Calculated properties

Q: What does DFT (r2SCAN) give for HfTi7N8 (space group Fm-3m)?
A: The rigidity modulus is 194 GPa and the Young's modulus is 477 GPa.

Task: estimate the r2SCAN+D4 result for AsPSe3 (space group Pnn2).
Answer: rigidity modulus 11 GPa and Young's modulus 27 GPa

Q: What does DFT (r2SCAN) give for Zr3Ir2C2 (space group R-3m)?
A: The rigidity modulus is 94 GPa and the Young's modulus is 246 GPa.

Task: estimate the r2SCAN+U result for BaCuO2 (space group P42/mmc).
Answer: rigidity modulus 52 GPa and Young's modulus 136 GPa

Q: What does r2SCAN+rVV10 give for Mg2IrGa (space group P63/mmc)?
A: The rigidity modulus is 45 GPa and the Young's modulus is 117 GPa.

Q: What does DFT (r2SCAN) give for ScCu14Al (space group Amm2)?
A: The rigidity modulus is 47 GPa and the Young's modulus is 128 GPa.

Q: What does r2SCAN+U give for Sn8W8O33 (space group P1)?
A: The rigidity modulus is 43 GPa and the Young's modulus is 109 GPa.

Task: estimate the r2SCAN+U result for Fe8TiO14 (space group R3).
Answer: rigidity modulus 87 GPa and Young's modulus 229 GPa

Q: What does DFT (r2SCAN) give for Th2TiN3 (space group Immm)?
A: The rigidity modulus is 112 GPa and the Young's modulus is 283 GPa.

Task: estimate the DFT (r2SCAN) result for Mn2Pt5Cd3 (space group P4/mmm).
Answer: rigidity modulus 64 GPa and Young's modulus 171 GPa

Task: estimate the DFT (LDA) result for Ni2OsTe6 (space group P-31m).
Answer: rigidity modulus 24 GPa and Young's modulus 65 GPa

Q: What does r2SCAN+D4 give for Ga2SiS2 (space group R3m)?
A: The rigidity modulus is 25 GPa and the Young's modulus is 61 GPa.

Task: estimate the r2SCAN+U result for NiTa2O6 (space group Pbcn).
Answer: rigidity modulus 86 GPa and Young's modulus 225 GPa

Task: estimate the DFT (r2SCAN) result for Ni2ZrSn (space group P63/mmc).
Answer: rigidity modulus 72 GPa and Young's modulus 188 GPa

Task: estimate the DFT (r2SCAN) result for Sm2HfN3 (space group P-3m1).
Answer: rigidity modulus 133 GPa and Young's modulus 326 GPa

Q: What does r2SCAN+rVV10 give for Ge31MoAsTe7Se24 (space group Cm)?
A: The rigidity modulus is 25 GPa and the Young's modulus is 62 GPa.